First-principles data

PBEsol predicts that Sr4PoS3 in Pm-3m has a mean electron effective mass of 0.37 m_e. r²SCAN+rVV10 gives TlCuS in P4/nmm, #129 (remark: doubtful: the gap is so narrow that the bands may be inverted) a mean electron effective mass of 0.32 m_e. v2-sregTM gives CuSiAsS in R3m, #160 (remark: doubtful: the gap is so narrow that the bands may be inverted) a mean electron effective mass of 0.26 m_e. r2SCAN predicts that Li2SnS3 in Cc has a mean electron effective mass of 0.49 m_e.